First-principles data

Y3Sn2Si2 [C2/m] by DFT-r2SCAN -> real part ε_1 of the complex permittivity for 633 nm light 3.2, imaginary part of the relative permittivity at 633 nm 17
Ca2IrPtGe4 [Amm2] by DFT-r2SCAN -> real part ε_1 of the complex permittivity for 633 nm light 2.3, imaginary part of the relative permittivity at 633 nm 13
Cs2CdZnSb2 [Ibam] by r²SCAN+rVV10 -> real part ε_1 of the complex permittivity for 633 nm light 14, imaginary part of the relative permittivity at 633 nm 4.4
YAgSi [Pnma] by DFT-r2SCAN -> real part ε_1 of the complex permittivity for 633 nm light 7.2, imaginary part of the relative permittivity at 633 nm 24
Sc5Rh6Al [Immm] by DFT-r2SCAN -> real part ε_1 of the complex permittivity for 633 nm light -4.9, imaginary part of the relative permittivity at 633 nm 12
HfTiNiRh [F-43m] by DFT-r2SCAN -> real part ε_1 of the complex permittivity for 633 nm light -0.49, imaginary part of the relative permittivity at 633 nm 7.2
SrCaIrAl [R3m] by r²SCAN+rVV10 -> real part ε_1 of the complex permittivity for 633 nm light 0.94, imaginary part of the relative permittivity at 633 nm 11
La3Ag4Zn2 [C2/m] by DFT-r2SCAN -> real part ε_1 of the complex permittivity for 633 nm light -12, imaginary part of the relative permittivity at 633 nm 10